Calculated properties

Compound; Symmetry; Method; Result
scandium zirconium selenide ScZr4Se8; R-3m, #166; DFT (r2SCAN); "field gradient Vzz (Sc) 0.73 ×10²¹ V/m²; field gradient's asymmetry (Sc) 0.00; quadrupole coupling size (Sc) 3.90 MHz; highest NQR line (Sc) 0.835 MHz"
NbCuZnAl intermetallic; Pmmm, #47; DFT (r2SCAN); "field gradient Vzz (Al) 3.34 ×10²¹ V/m²; field gradient's asymmetry (Al) 0.13; quadrupole coupling size (Al) 11.8 MHz; highest NQR line (Al) 3.54 MHz"
ZrTiCo4 intermetallic; F-43m, #216; DFT (r2SCAN); "field gradient Vzz (Zr) 0.00 ×10²¹ V/m²; field gradient Vzz (Ti) 0.00 ×10²¹ V/m²; field gradient Vzz (Co) -4.70 ×10²¹ V/m²; field gradient's asymmetry (Co) 0.00; quadrupole coupling size (Co) 47.7 MHz; highest NQR line (Co) 10.2 MHz"
cesium cerium indium chloride CsCeIn2Cl6; R3, #146; r²SCAN+U; "field gradient Vzz (Cs) 5.46 ×10²¹ V/m²; field gradient's asymmetry (Cs) 0.00; quadrupole coupling size (Cs) 0.453 MHz; highest NQR line (Cs) 0.097 MHz"
manganese tin telluride MnSn3Te4; Cmmm, #65; r²SCAN+rVV10; "field gradient Vzz (Mn) 0.58 ×10²¹ V/m²; field gradient's asymmetry (Mn) 0.82; quadrupole coupling size (Mn) 4.66 MHz; highest NQR line (Mn) 1.27 MHz"
rubidium sodium uranium selenide Rb3NaU3Se8; C2/m, #12; r²SCAN+rVV10; "field gradient Vzz (Na) 0.25 ×10²¹ V/m²; field gradient's asymmetry (Na) 0.21; quadrupole coupling size (Na) 0.635 MHz; highest NQR line (Na) 0.320 MHz"
cubic Ca3PCl3; -; r²SCAN+rVV10; "field gradient Vzz (Ca) -5.06 ×10²¹ V/m²; field gradient's asymmetry (Ca) 0.00; quadrupole coupling size (Ca) 5.00 MHz; highest NQR line (Ca) 1.07 MHz; field gradient Vzz (P) 0.00 ×10²¹ V/m²; field gradient Vzz (Cl) -4.82 ×10²¹ V/m²"
rubidium potassium sodium bromide Rb3KNa2Br6; C2/m, #12; r²SCAN+rVV10; "field gradient Vzz (K) 0.91 ×10²¹ V/m²; field gradient's asymmetry (K) 0.67; quadrupole coupling size (K) 1.32 MHz; highest NQR line (K) 0.709 MHz; field gradient Vzz (Na) 0.21 ×10²¹ V/m²; field gradient's asymmetry (Na) 0.25"
BaCa5Mg4 intermetallic; P4/mmm, #123; DFT (r2SCAN); "field gradient Vzz (Ba) -8.87 ×10²¹ V/m²; field gradient's asymmetry (Ba) 0.00; quadrupole coupling size (Ba) 50.6 MHz; highest NQR line (Ba) 25.3 MHz"
YIr2PdB; P4/mmm; DFT (r2SCAN); "field gradient Vzz (B) 0.90 ×10²¹ V/m²; field gradient's asymmetry (B) 0.00; quadrupole coupling size (B) 0.880 MHz; highest NQR line (B) 0.440 MHz"
NbV2Si; Cmcm; DFT (r2SCAN); "field gradient Vzz (Nb) 6.12 ×10²¹ V/m²; field gradient's asymmetry (Nb) 0.63; quadrupole coupling size (Nb) 47.4 MHz; highest NQR line (Nb) 7.63 MHz; field gradient Vzz (V) -2.49 ×10²¹ V/m²; field gradient's asymmetry (V) 0.51"
lanthanum tin nitride La2SnN; Cccm, #66; r²SCAN+rVV10; "field gradient Vzz (N) -1.42 ×10²¹ V/m²; field gradient's asymmetry (N) 0.69; quadrupole coupling size (N) 0.701 MHz; highest NQR line (N) 0.647 MHz"
thallium lead hafnium sulfide Tl2PbHfS4; C2/c, #15; r²SCAN+rVV10; "field gradient Vzz (Tl) 7.13 ×10²¹ V/m²; field gradient's asymmetry (Tl) 0.96; field gradient Vzz (Pb) 4.82 ×10²¹ V/m²; field gradient's asymmetry (Pb) 0.34; field gradient Vzz (Hf) 1.67 ×10²¹ V/m²; field gradient's asymmetry (Hf) 0.23"
AlRbP2O7; P-1, #2; DFT (r2SCAN); "field gradient Vzz (Al) 0.58 ×10²¹ V/m²; field gradient's asymmetry (Al) 0.38; quadrupole coupling size (Al) 2.04 MHz; highest NQR line (Al) 0.597 MHz"
Y2Pd3Al intermetallic; P63/mmc, #194; DFT (r2SCAN); "field gradient Vzz (Y) 1.82 ×10²¹ V/m²; field gradient's asymmetry (Y) 0.00; field gradient Vzz (Pd) -6.56 ×10²¹ V/m²; field gradient's asymmetry (Pd) 0.47; quadrupole coupling size (Pd) 105 MHz; highest NQR line (Pd) 30.2 MHz"
sodium iron chromium oxide NaFeCr2O8; C2/m, #12; r²SCAN+U; "field gradient Vzz (Cr) 1.22 ×10²¹ V/m²; field gradient's asymmetry (Cr) 0.06; quadrupole coupling size (Cr) 4.42 MHz; highest NQR line (Cr) 2.21 MHz"